Simulation summary

compound  space group  functional  remark  result
NaBa2YTe4  P2/m  r2SCAN+rVV10  -  average electron effective mass 0.41 mₑ
TaP3  Imm2  DFT-r2SCAN  -  ω_p 1.66 eV; root-mean-square Fermi velocity 4.41 ×10⁵ m/s; ρ·λ 85.8 ×10⁻¹⁶ Ω m²; ω_p,min 1.06 eV; largest principal plasma frequency 2.24 eV; resistivity × MFP along the best axis 51.4 ×10⁻¹⁶ Ω m²
Sc6As2Te3Se  C2/m  DFT-r2SCAN  -  wavelength of the reflectance dip 460 nm; reflectivity at the bottom of the spectral dip 28 %
Y5Ru2  C2/c  DFT-r2SCAN  -  Y 4d orbital occupancy per atom 1.9; mean energy of the filled yttrium 4d states measured from the Fermi level -1.72 eV; Ru 4d orbital occupancy per atom 7.6; mean energy of the filled ruthenium 4d states measured from the Fermi level -1.98 eV
Sc2Ru3Si4  C2/c  DFT-r2SCAN  -  average Bader volume per Sc atom 10.4 Å3; average Bader volume per Ru atom 18.7 Å3; average Bader volume per Si atom 13.8 Å3
Ca3SbBr3  Pm-3m  DFT-HSE06  -  theoretical min. direct gap 2.45 eV; theoretical band gap including spin-orbit coupling 2.27 eV; theoretical minimum vertical band gap in the presence of SOC 2.27 eV
K2HoScS4  P2/m  DFT-r2SCAN  4f levels left out  theoretical band gap E_g 2.32 eV
Rb3Ba2PaTe6  C2/m  r2SCAN+rVV10  -  average Bader volume per Rb atom 31.1 Å3; average Bader volume per Ba atom 29.7 Å3; average Bader volume per Pa atom 22.6 Å3; average Bader volume per Te atom 55.5 Å3